Simulation summary

PET-OMAD-S+D3(BJ) (machine-learned potential) predicts that Mg6ZnO7 in R-3m (-0.8% uniaxial strain parallel to [0001]) has an E_strain of 0.626 meV atom⁻¹ and an applied uniaxial stress (σ > 0 for tension) of -2.677 GPa.
RPBE predicts that SnSi3 in R3m (-1.5% uniaxial strain parallel to [0001]) has an E_strain of 2.483 meV atom⁻¹ and an applied uniaxial stress (σ > 0 for tension) of -2.148 GPa.
Stillinger-Weber (force field) gives ZnHgSSe in R3m (+2% uniaxial strain parallel to [11-20]) an E_strain of 2.357 meV atom⁻¹ and an applied uniaxial stress (σ > 0 for tension) of 1.588 GPa.
PET-OMat-S (machine-learned potential) predicts that C15b Laves phase MgCu4Sn (+2% uniaxial strain parallel to [110]) has an E_strain of 2.447 meV atom⁻¹ and an applied uniaxial stress (σ > 0 for tension) of 2.607 GPa.
SevenNet-0+D3(BJ) (machine-learned potential) gives In3GaO6 in R3 (+2.4% shear strain between [0001] and [11-20]) an E_strain of 1.209 meV atom⁻¹ and a shear component of the stress tensor of 1.324 GPa.
r²SCAN gives WMoO6 in Amm2 (biaxially strained by -1% in the (001) plane) an E_strain of 2.513 meV atom⁻¹ and a mean in-plane stress (negative in compression) of -2.867 GPa.
GFN1-xTB (tight binding) gives Ga4P2AsSb in I-4 (biaxially strained by +1.6% in the (110) plane) an E_strain of 4.660 meV atom⁻¹ and a mean in-plane stress (negative in compression) of 1.897 GPa.
PET-MAD-S 1.6 (machine-learned potential) gives HfWC2 in R-3m (biaxially strained by +1.2% in the (11-20) plane) an E_strain of 5.053 meV atom⁻¹ and a mean in-plane stress (negative in compression) of 5.825 GPa.
PBEsol predicts that AuAg2Bi2 in Cmce (+2.4% biaxial strain in the (100) plane, other dimensions held) has an E_strain of 14.27 meV atom⁻¹ and a mean in-plane stress (negative in compression) of 3.944 GPa.
CHGNet 0.3.0 (machine-learned potential) predicts that a 2D sheet of C (carbon) (biaxial in-plane strain ε = +0.5%) has an E_strain of 0.937 meV atom⁻¹ and an avg. in-plane σ2D (tension > 0) of 1.432 N/m.
EAM (force field) gives Fe9CoPtPd in Pm (-0.8% uniaxial strain parallel to [001]) an E_strain of 0.487 meV atom⁻¹ and an applied uniaxial stress (σ > 0 for tension) of -1.658 GPa.
PBE predicts that Nb6AsP5 in Cm (+2% axial strain along [001] at fixed cross-section) has an E_strain of 5.955 meV atom⁻¹ and an applied uniaxial stress (σ > 0 for tension) of 6.020 GPa.